First-principles data

At the DFT-PBEsol level, Rh substituting for Ir in NbIr3 (Pm-3m) (1 in 24) shows a density of electronic states g(E) within roughly 0.4 eV on either side of the Fermi level of 0.447 states/eV per atom.
At the AM05 level, InAl₂ intermetallic (P-3m1) shows a density of electronic states g(E) within roughly 0.4 eV on either side of the Fermi level of 0.417 states/eV per atom.
According to GAM, neutral Nb(Ti) (site 1 of 3) in ZrTi₃NbN₅ (zirconium titanium niobium nitride) (R3m) (supercell of 40 atoms) (remark: doubtful: the cells may differ in a second way, such as a distortion that only some of them made, so their differences needn't come from the stated change) has a density of electronic states g(E) within roughly 0.4 eV on either side of the Fermi level of 0.421 states/eV per atom.
According to DFT (r2SCAN), Ti substituting for Ta in Ta2Ru5As (Pbam) (1 in 8) has a density of electronic states g(E) within roughly 0.4 eV on either side of the Fermi level of 0.450 states/eV per atom.
According to AM05, a neutral Ba-on-Si antisite in trigonal BaSi2 (P-3m1) (54-atom cell) has a density of electronic states g(E) within roughly 0.4 eV on either side of the Fermi level of 0.363 states/eV per atom.
At the DFT (LDA) level, Ni substituting for Pt in PtAuAgZn (P4mm) (1 in 8) shows a density of electronic states g(E) within roughly 0.4 eV on either side of the Fermi level of 0.308 states/eV per atom.
According to hybrid DFT (HSE06), TiNiSi-type MnNiGe has a density of electronic states g(E) within roughly 0.4 eV on either side of the Fermi level of 0.339 states/eV per atom, a spin polarisation near the Fermi level of -8.48 % and a maximum spin magnetic moment on a single atom of 3.976 μ_B.
At the DFT (r2SCAN) level, Li(Pd) in kotulskite (palladium monotelluride) (P6₃/mmc) (1 of 16 replaced) shows a density of electronic states g(E) within roughly 0.4 eV on either side of the Fermi level of 0.498 states/eV per atom.
At the DFT-PBEsol level, Ta substituting for Pd in B2 PdCu (Pm-3m) (1 in 16) (remark: doubtful: the average over energy may be far from the value at the Fermi level itself, and can even change the other way) shows a density of electronic states g(E) within roughly 0.4 eV on either side of the Fermi level of 0.487 states/eV per atom.
According to DFT (LDA), neutral v(Ti) in TiV₄Mo₃ intermetallic (P4/mmm) (supercell of 32 atoms) has a density of electronic states g(E) within roughly 0.4 eV on either side of the Fermi level of 1.231 states/eV per atom.
According to r2SCAN+SOC, As(Si) (4-fold site) in La₂TiRh₄Si₃ (lanthanum titanium rhodium silicide) (C222) (1 of 9 replaced) has a density of electronic states g(E) within roughly 0.4 eV on either side of the Fermi level of 0.622 states/eV per atom.
According to DFT-PBEsol, neutral V(Hf) in Hf₃Zr₃IrSb₂ (hafnium zirconium iridium antimonide) (P31m) (supercell of 27 atoms) has a density of electronic states g(E) within roughly 0.4 eV on either side of the Fermi level of 0.759 states/eV per atom.
At the DFT-PBEsol level, Ge2 Li9 Si1 (Immm) shows a density of electronic states g(E) within roughly 0.4 eV on either side of the Fermi level of 0.330 states/eV per atom and an excess enthalpy over a mechanical mixture of Fm-3m Li₃Ge and Fm-3m Li₃Si of 0.050 meV/atom.
At the r2SCAN+SOC level, As substituting for Ge (site 3 of 3) in Rh4Ge3Si (Pm) (1 in 12) shows a density of electronic states g(E) within roughly 0.4 eV on either side of the Fermi level of 0.410 states/eV per atom.
At the DFT-PBEsol level, Cu(Mg) in Mg₃Pd₂AuGa₃ intermetallic (P-62m) (1 of 9 replaced) shows a density of electronic states g(E) within roughly 0.4 eV on either side of the Fermi level of 0.329 states/eV per atom.
At the DFT (r2SCAN) level, Bi2 La8 Sb5 Si1 (I-42d) (well-separated dopants) shows a density of electronic states g(E) within roughly 0.4 eV on either side of the Fermi level of 0.472 states/eV per atom and a pair interaction energy (negative = attractive) of 0.029 eV.